DFT results

TiNb$_{2}$Ga$_{4}$ (I4/mmm), vanadium-for-Ti substitution, sublattice concentration 1/4; r2SCAN+D3(BJ); substitution energy E$_{sub}$ 1.24 eV
TaPd$_{6}$Bi (P4/mmm), Cd-for-Pd substitution (next to 8 Pd and 4 Ta), sublattice concentration 1/24; r2SCAN+SOC (remark: doubtful: it includes the strain energy of another functional's geometry); substitution energy E$_{sub}$ 1.15 eV
AgSn$_{2}$As$_{3}$ (Cc), S-for-As substitution (site 1 of 3), sublattice concentration 1/18; r²SCAN; substitution energy E$_{sub}$ 0.16 eV
Cs4Au2AsBi (Amm2), Sn substituting for Bi, 1 in 4; HSE06; substitution energy E$_{sub}$ 0.96 eV
Ca$_{3}$Ni$_{2}$Sn$_{4}$ (C2/m), Al-for-Sn substitution (9-fold site), sublattice concentration 1/16; PET-OMAD-S (machine-learned potential); substitution energy E$_{sub}$ 0.54 eV
In$_{5}$AlSb$_{6}$ (P3m1), Te-for-Sb substitution (site 4 of 6), sublattice concentration 1/18; N12 (remark: doubtful: it includes the strain energy of another functional's geometry); substitution energy E$_{sub}$ 0.13 eV
InAl$_{2}$As$_{2}$Sb (P3m1), S-for-As substitution (site 3 of 4), sublattice concentration 1/12; PBEsol; substitution energy E$_{sub}$ 0.08 eV
InGaZnO4 (R3m), Fe substituting for In, 1 in 4; r²SCAN; substitution energy E$_{sub}$ 1.02 eV
Nb$_{2}$CN (Cmc2$_{1}$), As-for-N substitution, sublattice concentration 1/8; r²SCAN; substitution energy E$_{sub}$ 3.88 eV
CsRbAuP (Amm2), Ge-for-P substitution (6-fold site), sublattice concentration 1/8; HSE06 (remark: doubtful: it includes the strain energy of another functional's geometry); substitution energy E$_{sub}$ 1.34 eV
rock-salt YN (Fm-3m), Si substituting for N, 1 in 27; PET-OMat-S (machine-learned potential); substitution energy E$_{sub}$ 5.69 eV
ScTe2 (C2/m), W substituting for Sc, 1 in 10; r²SCAN; substitution energy E$_{sub}$ 4.63 eV
La$_{4}$InTe$_{3}$ (I4/mmm), Pb-for-In substitution, sublattice concentration 1/4; r2SCAN+SOC (remark: doubtful: it includes the strain energy of another functional's geometry); substitution energy E$_{sub}$ -0.75 eV
Ga$_{2}$AlAs$_{3}$ (Cc), Te-for-As substitution (site 3 of 3), sublattice concentration 1/24; r²SCAN (remark: doubtful); substitution energy E$_{sub}$ 1.30 eV
La$_{3}$RhIn$_{3}$Si$_{2}$ (P31m), Pb-for-In substitution, sublattice concentration 1/9; r²SCAN; substitution energy E$_{sub}$ 0.58 eV
BaCu3O4 (Cmmm), V substituting for Cu (site 1 of 2), 1 in 12; PBEsol; substitution energy E$_{sub}$ -2.33 eV
MgScPd4Ga2 (P4/mmm), Cu substituting for Pd, 1 in 16; r²SCAN; substitution energy E$_{sub}$ 1.09 eV
AgSn$_{5}$ (Fmmm), Cd-for-Ag substitution, sublattice concentration 1/4; r²SCAN; substitution energy E$_{sub}$ 0.01 eV
Zr$_{3}$W$_{3}$Al$_{2}$C$_{4}$ (P3m1), Nb-for-Zr substitution (site 2 of 3), sublattice concentration 1/12; PBEsol; substitution energy E$_{sub}$ 0.33 eV
Sc2Pt5Ge (Pbam), Hf substituting for Sc, 1 in 8; HSE06; substitution energy E$_{sub}$ 0.75 eV
IrCoCu2Al6 (P3m1, no. 156), Pt_Ir center, 1 in every 4 substituted; r2SCAN+rVV10; substitution energy E$_{sub}$ -0.31 eV
orthorhombic MnAl$_{6}$, Pd-for-Mn substitution, sublattice concentration 1/6; PET-OMat-S (machine-learned potential); substitution energy E$_{sub}$ -0.54 eV
CaAu2Al (R-3m), Mg substituting for Ca, 1 in 8; r²SCAN; substitution energy E$_{sub}$ 1.40 eV
In$_{6}$GaBi (P4/mmm), Cd-for-In substitution (next to 4 Ga and 8 In), sublattice concentration 1/24; PBEsol (remark: doubtful); substitution energy E$_{sub}$ -0.01 eV